Calculations on Bi substituting for Pt in a sheet of HfSnPtS6 (1 in 4) with r2SCAN (remark: doubtful) yield a total magnetization of the cell of 0.500 μ_B and a highest spin magnetic moment among all atomic sites of 0.047 μ_B.
Calculations on a neutral Zn-on-Te antisite (site 2 of 3) in Mg4Zn4S5Te3 (P3m1) (64-atom cell) with PBEsol+D3(BJ) yield a computed occupied-unoccupied gap of 0.084 eV.
Calculations on the neutral point defect v_{Se} (site 2 of 2) in orthorhombic ZrSSe (Pmn2₁) (24-atom supercell, referenced to the pure elements) with r2SCAN+D3(BJ) yield a formation energy of 3.8 eV.
Calculations on a hexagonal BiCuCa(101̄0) slab (P6̄2m) (slab thickness = 6.2 Å) with PBEsol (remark: doubtful) yield an electron work function of 2.9 eV.
Calculations on an orthorhombic PtSr₂H₆(110) slab (Cmce) (slab thickness = 5.1 Å) with optB88-vdW yield an EA of 1.8 eV.
Calculations on rhombohedral ScSbSe₃ (R3m) with PET-OMAD-S+D3(BJ) (machine-learned potential) yield a ΔH_f of -1.0 eV atom⁻¹.
Calculations on monoclinic CaSr₄B₃PN₅ (Pm) (mid pair) with BEEF-vdW (remark: doubtful: it includes the strain energy of another functional's geometry) yield an energy of the pair relative to the two isolated defects of -1.133 eV.
Calculations on the neutral point defect v_{Hf} (site 4 of 4) in trigonal SnHf₄S₇Se₃ (P3m1) (45-atom supercell, referenced to the pure elements) with rVV10 yield a formation energy of 6.9 eV.